Relaxed structures from a DFT study of SiMe3(NHSiMe3) adsorbed on aminated monoclinic HfO2(001), with 3.8 bridging NH2 and 3.8 bridging OH per nm²

They can include metastable forms and reference structures, such as a clean host or a free molecule. Learned potentials proposed many of the starting structures, and made any amorphous part.

A slab (C6H43Hf32N9O64Si2), relaxed in r2SCAN+rVV10 with the first 40 atoms held:
156
Lattice="10.179 0 0 0 10.3684 0 0 0 36" pbc="T T F"
H 4.284 1.05 5.001
H 9.373 1.047 5
H 4.287 6.232 5
H 9.374 6.232 5.001
H 3.098 2.048 5.49
H 8.188 2.046 5.488
H 3.101 7.231 5.486
H 8.187 7.23 5.488
N 3.767 1.36 5.815
N 8.857 1.359 5.814
N 3.769 6.543 5.813
N 8.856 6.543 5.814
O 4.429 3.962 6.258
O 9.518 3.962 6.258
O 4.428 9.146 6.258
O 9.518 9.146 6.258
H 0.518 0.019 6.366
H 5.608 0.019 6.365
H 0.519 5.203 6.365
H 5.607 5.203 6.369
O 1.145 0.739 6.639
O 6.234 0.739 6.64
O 1.146 5.925 6.638
O 6.234 5.923 6.642
Hf 2.993 4.974 7.156
Hf 8.082 4.974 7.157
Hf 2.992 10.159 7.157
Hf 8.082 10.158 7.157
Hf 5.071 2.413 7.383
Hf 10.161 2.412 7.382
Hf 5.071 7.597 7.383
Hf 10.16 7.596 7.383
O 1.775 3.385 7.637
O 6.864 3.384 7.637
O 1.775 8.568 7.637
O 6.864 8.569 7.637
O 3.574 1.24 8.471
O 8.664 1.239 8.471
O 3.574 6.424 8.47
O 8.663 6.423 8.471
O 4.038 3.898 8.775
O 9.128 3.897 8.775
O 4.038 9.082 8.774
O 9.128 9.081 8.774
O 0.783 1.688 9.326
O 5.871 1.69 9.329
O 0.782 6.872 9.327
O 5.87 6.875 9.33
Hf 2.464 2.776 9.657
Hf 7.553 2.776 9.658
Hf 2.464 7.959 9.656
Hf 7.554 7.96 9.657
Hf 4.698 0.222 10.109
Hf 9.786 0.223 10.11
Hf 4.699 5.406 10.111
Hf 9.787 5.406 10.11
O 1.32 4.299 10.37
O 6.411 4.301 10.369
O 1.318 9.481 10.369
O 6.41 9.483 10.368
O 3.127 1.332 11.046
O 8.216 1.333 11.047
O 3.128 6.517 11.049
O 8.217 6.516 11.047
O 3.625 3.839 11.333
O 8.715 3.839 11.334
O 3.623 9.023 11.329
O 8.713 9.022 11.331
O 0.34 0.87 12.012
O 5.428 0.866 12.014
O 0.342 6.054 12.014
O 5.428 6.051 12.019
Hf 2.056 4.947 12.27
Hf 7.148 4.949 12.273
Hf 2.056 10.134 12.266
Hf 7.146 10.133 12.268
Hf 4.29 2.401 12.72
Hf 9.377 2.402 12.723
Hf 4.284 7.584 12.721
Hf 9.374 7.583 12.721
O 0.897 3.461 13.031
O 5.989 3.458 13.026
O 0.889 8.655 13.037
O 5.978 8.651 13.032
O 2.709 1.277 13.61
O 7.8 1.276 13.611
O 2.704 6.46 13.617
O 7.801 6.461 13.611
O 3.191 3.94 13.905
O 8.282 3.942 13.909
O 3.185 9.125 13.897
O 8.275 9.123 13.9
O 4.963 1.815 14.751
O 10.055 1.809 14.751
O 4.948 7.008 14.753
O 10.05 7.001 14.755
Hf 1.679 2.753 14.986
Hf 6.771 2.753 14.983
Hf 1.677 7.946 14.977
Hf 6.761 7.943 14.983
Hf 3.749 0.215 15.225
Hf 8.84 0.209 15.228
Hf 3.753 5.393 15.231
Hf 8.834 5.401 15.246
O 0.52 4.435 15.677
O 5.61 4.446 15.662
O 0.525 9.632 15.7
O 5.607 9.635 15.698
H 1.136 5.147 15.989
H 6.224 5.168 15.97
H 1.147 10.349 15.995
H 6.232 10.352 15.991
O 2.316 1.224 16.141
O 7.405 1.219 16.138
O 2.304 6.406 16.145
O 7.368 6.401 16.12
N 2.985 9.002 16.548
N 2.978 3.825 16.568
N 8.05 3.818 16.562
N 8.064 9 16.556
H 3.674 8.321 16.845
H 3.636 3.124 16.888
H 8.711 3.128 16.899
H 8.728 8.309 16.884
H 2.457 4.126 17.385
H 7.526 4.137 17.37
H 10.047 6.593 17.397
H 2.485 9.28 17.385
H 7.549 9.313 17.371
H 5.127 6.882 17.696
H 2.365 6.646 18.073
H 4.838 5.222 18.242
C 9.745 6.31 18.414
H 0.402 9.371 18.351
H 9.857 5.227 18.502
H 8.691 6.564 18.531
C 5.09 6.232 18.578
H 6.11 6.203 18.968
N 2.31 6.789 19.086
C 0.37 9.059 19.4
H 4.33 9.261 19.496
Si 0.718 7.223 19.577
Si 3.857 6.846 19.845
H 9.556 9.315 19.782
H 1.1 9.659 19.95
C 4.315 8.589 20.36
H 5.301 8.627 20.83
H 3.664 4.714 21.098
H 3.596 8.994 21.078
C 3.924 5.744 21.354
C 0.425 6.736 21.356
H 0.624 5.675 21.52
H 9.568 6.935 21.644
H 4.928 5.739 21.786
H 1.063 7.304 22.038
H 3.235 6.074 22.134

A slab (C6H43Hf32N9O64Si2), relaxed in r2SCAN+rVV10 with the first 40 atoms held:
156
Lattice="10.179 0 0 0 10.3684 0 0 0 36" pbc="T T F"
H 4.284 1.05 5.001
H 9.373 1.047 5
H 4.287 6.232 5
H 9.374 6.232 5.001
H 3.098 2.048 5.49
H 8.188 2.046 5.488
H 3.101 7.231 5.486
H 8.187 7.23 5.488
N 3.767 1.36 5.815
N 8.857 1.359 5.814
N 3.769 6.543 5.813
N 8.856 6.543 5.814
O 4.429 3.962 6.258
O 9.518 3.962 6.258
O 4.428 9.146 6.258
O 9.518 9.146 6.258
H 0.518 0.019 6.366
H 5.608 0.019 6.365
H 0.519 5.203 6.365
H 5.607 5.203 6.369
O 1.145 0.739 6.639
O 6.234 0.739 6.64
O 1.146 5.925 6.638
O 6.234 5.923 6.642
Hf 2.993 4.974 7.156
Hf 8.082 4.974 7.157
Hf 2.992 10.159 7.157
Hf 8.082 10.158 7.157
Hf 5.071 2.413 7.383
Hf 10.161 2.412 7.382
Hf 5.071 7.597 7.383
Hf 10.16 7.596 7.383
O 1.775 3.385 7.637
O 6.864 3.384 7.637
O 1.775 8.568 7.637
O 6.864 8.569 7.637
O 3.574 1.24 8.471
O 8.664 1.239 8.471
O 3.574 6.424 8.47
O 8.663 6.423 8.471
O 4.038 3.897 8.775
O 9.128 3.897 8.774
O 4.038 9.082 8.776
O 9.128 9.081 8.775
O 0.783 1.689 9.327
O 5.872 1.688 9.327
O 0.782 6.874 9.327
O 5.872 6.873 9.327
Hf 2.464 2.776 9.659
Hf 7.554 2.775 9.656
Hf 2.463 7.961 9.658
Hf 7.553 7.96 9.657
Hf 4.696 0.225 10.111
Hf 9.789 0.222 10.111
Hf 4.697 5.408 10.11
Hf 9.788 5.406 10.11
O 1.321 4.299 10.371
O 6.406 4.295 10.371
O 1.321 9.483 10.372
O 6.407 9.483 10.369
O 3.127 1.334 11.049
O 8.219 1.332 11.045
O 3.126 6.518 11.048
O 8.218 6.517 11.044
O 3.624 3.84 11.336
O 8.713 3.839 11.328
O 3.625 9.025 11.335
O 8.714 9.024 11.331
O 0.341 0.869 12.015
O 5.431 0.876 12.014
O 0.341 6.054 12.015
O 5.43 6.058 12.009
Hf 2.058 4.951 12.273
Hf 7.145 4.951 12.265
Hf 2.06 10.135 12.274
Hf 7.143 10.132 12.267
Hf 4.286 2.403 12.728
Hf 9.376 2.401 12.718
Hf 4.285 7.585 12.723
Hf 9.379 7.587 12.72
O 0.892 3.466 13.032
O 5.974 3.48 13.047
O 5.982 8.648 13.031
O 0.895 8.653 13.036
O 2.711 1.28 13.617
O 7.795 1.278 13.607
O 2.709 6.464 13.616
O 7.799 6.462 13.606
O 3.186 3.944 13.91
O 8.276 3.941 13.894
O 3.192 9.129 13.912
O 8.275 9.123 13.899
O 4.969 6.984 14.746
O 4.962 1.818 14.759
O 10.04 1.82 14.75
O 10.046 7.006 14.752
Hf 1.669 2.76 14.985
Hf 6.775 2.755 14.981
Hf 1.676 7.945 14.989
Hf 6.769 7.937 14.979
Hf 3.744 0.218 15.249
Hf 8.839 0.207 15.224
Hf 3.746 5.398 15.242
Hf 8.843 5.395 15.22
O 5.608 4.435 15.739
O 0.522 4.455 15.685
O 0.515 9.636 15.692
O 5.61 9.618 15.675
H 1.144 5.175 15.979
H 6.245 5.159 15.992
H 6.229 10.331 15.981
H 1.137 10.359 15.982
O 2.28 1.221 16.133
O 7.398 1.216 16.132
O 2.295 6.401 16.136
O 7.401 6.398 16.132
N 8.091 3.81 16.545
N 2.969 3.817 16.565
N 2.967 9.004 16.563
N 8.064 9.001 16.56
H 8.789 3.129 16.824
H 3.611 3.103 16.887
H 3.636 8.318 16.895
H 8.731 8.313 16.89
H 5.164 1.436 17.401
H 2.449 4.12 17.381
H 7.59 4.063 17.392
H 2.446 9.313 17.376
H 7.54 9.309 17.372
H 5.358 6.745 17.543
H 5.412 4.003 17.984
C 4.819 1.241 18.423
H 3.818 6.436 18.389
H 3.742 1.417 18.472
H 7.926 1.655 18.54
C 4.864 6.725 18.521
H 5.003 0.183 18.625
H 7.984 6.17 18.684
H 4.886 7.748 18.907
N 5.623 3.968 18.978
C 7.577 1.77 19.569
Si 5.798 2.35 19.576
Si 5.797 5.558 19.648
C 7.586 6.107 19.701
H 7.679 0.802 20.068
H 8.235 2.477 20.082
H 7.687 7.094 20.162
H 8.208 5.411 20.271
C 5.136 2.2 21.317
H 4.119 2.588 21.403
H 4.055 5.301 21.407
C 5.089 5.648 21.376
H 5.118 1.146 21.608
H 5.106 6.685 21.722
H 5.759 2.723 22.044
H 5.662 5.058 22.093

A slab (C6H43Hf32N9O64Si2), relaxed in r2SCAN+rVV10 with the first 40 atoms held:
156
Lattice="10.179 0 0 0 10.3684 0 0 0 36" pbc="T T F"
H 4.284 1.05 5.001
H 9.373 1.047 5
H 4.287 6.232 5
H 9.374 6.232 5.001
H 3.098 2.048 5.49
H 8.188 2.046 5.488
H 3.101 7.231 5.486
H 8.187 7.23 5.488
N 3.767 1.36 5.815
N 8.857 1.359 5.814
N 3.769 6.543 5.813
N 8.856 6.543 5.814
O 4.429 3.962 6.258
O 9.518 3.962 6.258
O 4.428 9.146 6.258
O 9.518 9.146 6.258
H 0.518 0.019 6.366
H 5.608 0.019 6.365
H 0.519 5.203 6.365
H 5.607 5.203 6.369
O 1.145 0.739 6.639
O 6.234 0.739 6.64
O 1.146 5.925 6.638
O 6.234 5.923 6.642
Hf 2.993 4.974 7.156
Hf 8.082 4.974 7.157
Hf 2.992 10.159 7.157
Hf 8.082 10.158 7.157
Hf 5.071 2.413 7.383
Hf 10.161 2.412 7.382
Hf 5.071 7.597 7.383
Hf 10.16 7.596 7.383
O 1.775 3.385 7.637
O 6.864 3.384 7.637
O 1.775 8.568 7.637
O 6.864 8.569 7.637
O 3.574 1.24 8.471
O 8.664 1.239 8.471
O 3.574 6.424 8.47
O 8.663 6.423 8.471
O 4.038 3.897 8.774
O 9.128 3.897 8.775
O 4.039 9.082 8.774
O 9.127 9.081 8.776
O 0.783 1.689 9.326
O 5.872 1.69 9.329
O 0.783 6.872 9.327
O 5.871 6.876 9.329
Hf 2.464 2.775 9.656
Hf 7.553 2.776 9.658
Hf 2.464 7.96 9.655
Hf 7.553 7.961 9.659
Hf 4.7 0.222 10.111
Hf 9.786 0.224 10.11
Hf 4.698 5.407 10.109
Hf 9.786 5.407 10.11
O 1.317 4.297 10.37
O 6.411 4.301 10.368
O 1.319 9.484 10.367
O 6.411 9.484 10.372
O 3.129 1.333 11.045
O 8.216 1.333 11.049
O 3.128 6.517 11.045
O 8.216 6.518 11.048
O 3.623 3.84 11.328
O 8.714 3.839 11.333
O 3.625 9.023 11.329
O 8.714 9.025 11.337
O 0.341 0.873 12.012
O 5.429 0.867 12.018
O 0.339 6.055 12.013
O 5.429 6.052 12.014
Hf 7.147 4.95 12.27
Hf 2.055 4.951 12.265
Hf 2.054 10.131 12.265
Hf 7.15 10.135 12.276
Hf 4.286 2.402 12.717
Hf 9.375 2.4 12.725
Hf 4.291 7.587 12.719
Hf 9.376 7.586 12.726
O 0.888 3.473 13.04
O 5.982 3.465 13.029
O 0.894 8.647 13.03
O 5.987 8.65 13.034
O 2.705 1.276 13.608
O 7.802 1.279 13.618
O 2.711 6.462 13.608
O 7.797 6.462 13.615
O 3.187 3.941 13.895
O 8.276 3.941 13.903
O 3.188 9.12 13.894
O 8.281 9.13 13.916
O 4.952 1.823 14.749
O 10.054 1.816 14.757
O 4.96 7.008 14.754
O 10.053 6.993 14.753
Hf 1.681 2.764 14.978
Hf 6.761 2.761 14.984
Hf 1.679 7.936 14.983
Hf 6.77 7.942 14.991
Hf 3.758 0.204 15.211
Hf 3.749 5.401 15.222
Hf 8.838 5.394 15.234
Hf 8.835 0.22 15.254
O 0.522 4.444 15.705
O 5.611 4.459 15.682
O 0.521 9.619 15.675
O 5.611 9.641 15.684
H 1.145 5.162 15.999
H 6.232 5.173 15.986
H 1.138 10.329 15.986
H 6.234 10.365 15.975
O 2.323 1.221 16.134
O 7.366 1.219 16.134
O 2.315 6.408 16.139
O 7.403 6.409 16.141
N 2.983 3.818 16.543
N 8.06 3.82 16.561
N 2.982 9.011 16.554
N 8.055 9.005 16.57
H 3.676 3.147 16.85
H 8.721 3.127 16.893
H 3.648 8.316 16.873
H 8.717 8.312 16.899
H 10.156 1.532 17.402
H 2.488 4.11 17.379
H 7.527 4.119 17.37
H 2.478 9.319 17.38
H 7.531 9.314 17.382
H 5.49 2.337 17.908
H 2.544 1.321 18.033
H 10.018 0.023 18.319
C 9.929 1.11 18.389
H 5.032 9.825 18.384
H 8.892 1.354 18.628
H 0.679 4.107 18.658
C 5.277 2.592 18.951
H 4.869 3.606 18.976
N 2.549 1.399 19.056
H 6.242 2.603 19.466
C 4.917 10.026 19.454
Si 0.974 1.826 19.62
Si 4.129 1.333 19.745
C 0.692 3.681 19.666
H 4.319 9.216 19.879
H 5.913 9.981 19.905
H 9.911 3.926 20.131
H 1.474 4.193 20.234
C 0.627 1.128 21.318
H 0.873 0.065 21.372
H 9.743 1.235 21.55
C 4.035 1.673 21.58
H 3.562 2.635 21.793
H 5.043 1.703 22.002
H 3.478 0.9 22.111
H 1.184 1.642 22.102

A slab (C6H43Hf32N9O64Si2), relaxed in r2SCAN+rVV10 with the first 40 atoms held:
156
Lattice="10.179 0 0 0 10.3684 0 0 0 36" pbc="T T F"
H 4.284 1.05 5.001
H 9.373 1.047 5
H 4.287 6.232 5
H 9.374 6.232 5.001
H 3.098 2.048 5.49
H 8.188 2.046 5.488
H 3.101 7.231 5.486
H 8.187 7.23 5.488
N 3.767 1.36 5.815
N 8.857 1.359 5.814
N 3.769 6.543 5.813
N 8.856 6.543 5.814
O 4.429 3.962 6.258
O 9.518 3.962 6.258
O 4.428 9.146 6.258
O 9.518 9.146 6.258
H 0.518 0.019 6.366
H 5.608 0.019 6.365
H 0.519 5.203 6.365
H 5.607 5.203 6.369
O 1.145 0.739 6.639
O 6.234 0.739 6.64
O 1.146 5.925 6.638
O 6.234 5.923 6.642
Hf 2.993 4.974 7.156
Hf 8.082 4.974 7.157
Hf 2.992 10.159 7.157
Hf 8.082 10.158 7.157
Hf 5.071 2.413 7.383
Hf 10.161 2.412 7.382
Hf 5.071 7.597 7.383
Hf 10.16 7.596 7.383
O 1.775 3.385 7.637
O 6.864 3.384 7.637
O 1.775 8.568 7.637
O 6.864 8.569 7.637
O 3.574 1.24 8.471
O 8.664 1.239 8.471
O 3.574 6.424 8.47
O 8.663 6.423 8.471
O 4.038 3.897 8.775
O 9.128 3.897 8.774
O 4.037 9.082 8.776
O 9.128 9.081 8.775
O 0.783 1.689 9.327
O 5.872 1.688 9.327
O 0.782 6.873 9.327
O 5.872 6.873 9.327
Hf 2.463 2.776 9.659
Hf 7.554 2.775 9.656
Hf 2.463 7.961 9.658
Hf 7.553 7.96 9.657
Hf 4.696 0.225 10.111
Hf 9.789 0.222 10.111
Hf 4.696 5.408 10.11
Hf 9.788 5.406 10.11
O 1.32 4.299 10.371
O 6.405 4.295 10.37
O 1.32 9.482 10.372
O 6.407 9.483 10.369
O 3.126 1.333 11.049
O 8.218 1.332 11.045
O 3.126 6.518 11.048
O 8.218 6.517 11.044
O 3.624 3.84 11.336
O 8.712 3.839 11.328
O 3.624 9.025 11.335
O 8.713 9.024 11.331
O 0.341 0.869 12.015
O 5.431 0.876 12.014
O 0.34 6.054 12.015
O 5.43 6.057 12.009
Hf 2.057 4.95 12.272
Hf 7.144 4.95 12.265
Hf 2.06 10.135 12.274
Hf 7.143 10.132 12.267
Hf 4.285 2.402 12.728
Hf 9.375 2.4 12.717
Hf 4.285 7.584 12.723
Hf 9.378 7.587 12.72
O 0.891 3.466 13.031
O 5.974 3.479 13.047
O 5.981 8.647 13.03
O 0.894 8.653 13.036
O 2.711 1.28 13.617
O 7.794 1.278 13.607
O 2.708 6.464 13.615
O 7.798 6.462 13.606
O 3.186 3.944 13.91
O 8.275 3.94 13.894
O 3.191 9.129 13.912
O 8.274 9.123 13.899
O 4.968 6.983 14.746
O 4.961 1.817 14.758
O 10.039 1.82 14.75
O 10.045 7.006 14.752
Hf 1.668 2.76 14.984
Hf 6.774 2.754 14.981
Hf 1.675 7.945 14.989
Hf 6.768 7.936 14.978
Hf 3.743 0.218 15.249
Hf 8.838 0.207 15.224
Hf 3.745 5.397 15.242
Hf 8.841 5.394 15.22
O 5.606 4.434 15.739
O 0.52 4.455 15.685
O 0.514 9.636 15.692
O 5.609 9.617 15.674
H 1.143 5.175 15.978
H 6.244 5.158 15.992
H 6.228 10.33 15.98
H 1.136 10.359 15.981
O 2.277 1.22 16.133
O 7.397 1.216 16.131
O 2.293 6.4 16.135
O 7.4 6.397 16.132
N 8.09 3.809 16.545
N 2.967 3.817 16.564
N 2.966 9.003 16.562
N 8.063 9 16.56
H 8.787 3.128 16.824
H 3.609 3.103 16.887
H 3.635 8.317 16.894
H 8.73 8.312 16.89
H 5.156 1.429 17.388
H 2.448 4.12 17.381
H 7.588 4.062 17.391
H 2.445 9.311 17.376
H 7.539 9.309 17.372
H 5.352 6.737 17.544
H 5.408 3.992 17.977
C 4.808 1.228 18.408
H 3.804 6.424 18.375
H 3.731 1.401 18.455
H 7.916 1.649 18.538
C 4.849 6.713 18.517
H 4.995 0.17 18.605
H 7.966 6.163 18.704
H 4.866 7.734 18.908
N 5.608 3.954 18.974
C 7.562 1.757 19.567
Si 5.782 2.335 19.568
Si 5.773 5.543 19.649
C 7.561 6.094 19.718
H 7.662 0.785 20.059
H 8.216 2.461 20.088
H 7.656 7.08 20.183
H 8.18 5.397 20.289
C 5.111 2.179 21.305
H 4.094 2.567 21.387
H 4.015 5.276 21.39
C 5.049 5.626 21.37
H 5.092 1.123 21.591
H 5.059 6.662 21.719
H 5.73 2.699 22.037
H 5.616 5.037 22.092
